Calculations on In2Ti9N8 in P-3m1 with r2SCAN meta-GGA yield a ρ_calc of 6.03 g cm⁻³, a cohesive energy of 6.16 eV per atom and a DOS at the Fermi level of 0.444 per eV per atom.
Calculations on the (110) face of tetragonal aluminum molybdenum oxide Al₂MoO₆ in P4₂/mnm with r2SCAN meta-GGA yield a surface energy per unit area of 0.80 J/m^2.
With r2SCAN meta-GGA, we obtain for Hf2ONCl2 in R3m a polarised reflectance contrast ΔR at 633 nm of 50 points, an average interband ε2 from 800 to 2500 nm of 2.8, a ⟨σ_abs⟩/V over the 700–1350 nm band for a small sphere in H₂O of 11.2 μm² per μm³ and a ⟨σ_abs⟩/V over the 400–700 nm band for a small sphere in H₂O of 11.0 μm² per μm³.
With HSE06 hybrid DFT, we obtain for CuAu3Ga2Al2Te8 in P-4 a magnetic moment per atom of 0.00 μ_B/atom.
Calculations on rhombohedral Hf₂Mn₃Ir intermetallic in R-3m with r2SCAN meta-GGA yield a ⟨σ_abs⟩/V over the 400–700 nm band for a small sphere in H₂O of 12.3 μm² per μm³.
Calculations on rhombohedral Cs4 Ga12 Hg1 P4 Sb6 in R3 with r2SCAN meta-GGA yield a ρ_calc of 5.61 g cm⁻³, an energy above the lowest-energy combination of other phases of 65 meV atom⁻¹ and a cohesive energy of 2.80 eV per atom.
With r2SCAN meta-GGA, we obtain for hexagonal As2 Nb3 Te1 in P-6m2 an elastic shear modulus of 94 GPa and an elastic modulus of 235 GPa.
With HSEsol, we obtain for triclinic Br3 Cl16 Li1 Rb4 Sn8 Te1 in P1 a V/N of 29.6 A^3/atom.